Calculations on trigonal W₂Nb (10-10) (space group No. 164) (15.6 Å film) with PET-MAD-S 1.6 (machine-learned potential) yield a γ_surf of 3.39 J m-2.
With optB88-vdW, we obtain for tetragonal RuWTa₄ (110) (space group No. 123) (9.0 Å film) (remark: doubtful: it includes the strain energy of another functional's geometry) a γ_surf of 2.97 J m-2.
Calculations on the (100) surface of CaAg2Ge2 (space group I4/mmm) (8.6 Å film) with PET-OMAD-S (machine-learned potential) yield a γ_surf of 0.92 J m-2.
Calculations on ThCr2Si2-type Co₂NdP₂ (100) (7.6 Å film) with SevenNet-0 (machine-learned potential) yield a γ_surf of 1.11 J m-2.
With LDA, we obtain for orthorhombic TaCr₂MnO₈ (100) (space group No. 65) (9.5 Å film) (remark: not the ground state; doubtful: it includes the strain energy of another functional's geometry) a γ_surf of 1.32 J m-2.
Calculations on monoclinic VSrO₃ (010) (space group No. 11) (4.0 Å film) with PBEsol yield a γ_surf of 0.59 J m-2.
Calculations on orthorhombic Zn₄Sr₂Ba (100) (space group No. 71) (11.0 Å film) with HSE06 (remark: doubtful: it includes the strain energy of another functional's geometry) yield a γ_surf of 0.53 J m-2.
With PET-OMAD-S (machine-learned potential), we obtain for trigonal ordered Hf₁.₅Ti₀.₅BiP (11-20) (space group No. 156) (7.5 Å film) a γ_surf of 1.51 J m-2.
Calculations on hexagonal ScYCS (11-20) (space group No. 186) (8.9 Å film) with PBEsol yield a γ_surf of 1.66 J m-2.
With vdW-DF3-opt1, we obtain for rhombohedral InTi₂N (11-20) (space group No. 160) (9.1 Å film) (remark: doubtful: it includes the strain energy of another functional's geometry) a γ_surf of 2.04 J m-2.
With MACE-MPA-0 (machine-learned potential), we obtain for monoclinic Sn₄Ni₂Pd (110) (space group No. 12) (3.9 Å film) a γ_surf of 0.86 J m-2.
Calculations on hexagonal Al₃Zn₂NiY₃ (10-10) (space group No. 189) (12.0 Å film) with vdW-DF3-opt2 (remark: doubtful: it includes the strain energy of another functional's geometry) yield a γ_surf of 1.46 J m-2.
With optPBE-vdW, we obtain for tetragonal AlAg₂BO₄ (100) (space group No. 82) (7.2 Å film) (remark: doubtful: it includes the strain energy of another functional's geometry) a γ_surf of 1.47 J m-2.
With PET-OMat-S (machine-learned potential), we obtain for trigonal AlCu₂Ni₃ (0001) (space group No. 164) (12.3 Å film) a γ_surf of 1.91 J m-2.
With PBEsol, we obtain for trigonal Al₂YbSi₂ (11-20) (space group No. 164) (4.1 Å film) a γ_surf of 1.15 J m-2.
Calculations on tetragonal AuZr₈ (100) (space group No. 139) (9.5 Å film) with PET-MAD-S 1.6 (machine-learned potential) yield a γ_surf of 1.84 J m-2.
Calculations on the (101) surface of PrAgSb2 (space group P4/nmm) (8.0 Å film) with PET-OMat-S (machine-learned potential) yield a γ_surf of 0.72 J m-2.
Calculations on the (010) surface of Sc2HfPd3Ge3 (space group Amm2) (17.4 Å film) with rev-vdW-DF2 (remark: doubtful: it includes the strain energy of another functional's geometry) yield a γ_surf of 1.84 J m-2.
With PBEsol, we obtain for the (100) surface of Ni6SbTe2 (space group I4mm) (3.8 Å film) a γ_surf of 1.26 J m-2.
With PBEsol, we obtain for tetragonal AlZnFe₂ (100) (space group No. 119) (5.4 Å film) a γ_surf of 2.14 J m-2.
With r2SCAN, we obtain for orthorhombic Al₂FeMn (110) (space group No. 63) (4.1 Å film) (remark: doubtful: it includes the strain energy of another functional's geometry) a γ_surf of 1.48 J m-2.
With MS1, we obtain for triclinic CrSr₂BaF₈ (110) (space group No. 2) (10.6 Å film) (remark: doubtful: it includes the strain energy of another functional's geometry) a γ_surf of 0.30 J m-2.
With PBEsol, we obtain for monoclinic InAg₈Au₂ (110) (space group No. 12) (7.9 Å film) a γ_surf of 1.15 J m-2.
Calculations on monoclinic Ru₂Si (100) (space group No. 12) (9.7 Å film) with PET-OMAD-S (machine-learned potential) yield a γ_surf of 2.78 J m-2.
Calculations on rhombohedral LaCsSTe (11-20) (space group No. 160) (4.5 Å film) with r2SCAN yield a γ_surf of 0.36 J m-2.
Calculations on orthorhombic Ni₅PdFe₆ (010) (space group No. 65) (15.9 Å film) with HSE12s (remark: doubtful: it includes the strain energy of another functional's geometry) yield a γ_surf of 1.10 J m-2.
With PBEsol, we obtain for tetragonal ordered Cd₀.₈Hg₀.₂O (001) (space group No. 87) (7.1 Å film) a γ_surf of 0.65 J m-2.
With PET-OMAD-S (machine-learned potential), we obtain for trigonal In₆PtSr₂ (10-10) (space group No. 164) (11.2 Å film) a γ_surf of 0.52 J m-2.
Calculations on the (10-10) surface of MgGdAg (space group P-62m) (13.2 Å film) with HSE06 (remark: not the ground state; doubtful: it includes the strain energy of another functional's geometry) yield a γ_surf of 1.10 J m-2.
With PBEsol, we obtain for orthorhombic Al₂NiRu₂Nb (010) (space group No. 38) (4.2 Å film) a γ_surf of 2.27 J m-2.
With r²SCAN+SOC, we obtain for hexagonal Ir₃V (10-10) (space group No. 194) (9.4 Å film) a γ_surf of 3.04 J m-2.
Calculations on hexagonal NaGeP (11-20) (space group No. 186) (9.0 Å film) with LDA (remark: doubtful: it includes the strain energy of another functional's geometry) yield a γ_surf of 0.83 J m-2.